First-principles data

[r2SCAN] Ir2P (Fm-3m): crystallographic density Dx = 16.16 g/cm3, cohesive energy = 6.35 eV atom⁻¹, electronic density of states at the Fermi level N(EF) = 0.254 per eV per atom; vs measured: density 16.163 g/cm³ (x-ray)
[rev-vdW-DF2] mitrofanovite Pt3Te4: crystallographic density Dx = 10.90 g/cm3, energy above the lowest-energy combination of other phases = -8 meV atom⁻¹, electronic density of states at the Fermi level N(EF) = 0.34 per eV per atom
[r2SCAN+rVV10] Rb2KScCl6 (Fm-3m): crystallographic density Dx = 2.52 g/cm3, energy above the lowest-energy combination of other phases = 40 meV atom⁻¹, cohesive energy = 3.88 eV atom⁻¹
[r2SCAN] MgTcB4 (Pmmm): crystallographic density Dx = 5.24 g/cm3, cohesive energy = 5.70 eV atom⁻¹, electronic density of states at the Fermi level N(EF) = 0.264 per eV per atom
[r2SCAN] Li2Nb4O11 (R3c, #161): crystallographic density Dx = 4.54 g/cm3, energy above the lowest-energy combination of other phases = 47 meV atom⁻¹, cohesive energy = 6.33 eV atom⁻¹
[r2SCAN] SrAg2Sn2Te4 (R-3m, #166): crystallographic density Dx = 6.23 g/cm3, energy above the lowest-energy combination of other phases = 41 meV atom⁻¹, cohesive energy = 3.14 eV atom⁻¹
[r2SCAN] Rb2AuTl (I4/mmm, #139), spin-paired calculation: crystallographic density Dx = 6.29 g/cm3, cohesive energy = 1.74 eV atom⁻¹, electronic density of states at the Fermi level N(EF) = 1.194 per eV per atom
[r2SCAN] defect chalcopyrite HgAl2Se4: crystallographic density Dx = 5.19 g/cm3, energy above the lowest-energy combination of other phases = -36 meV atom⁻¹, cohesive energy = 3.37 eV atom⁻¹; vs measured: HgAl2Se4 (spinel, Fd-3m): density 6.06 g/cm³ (metastable high-pressure phase, X-ray density)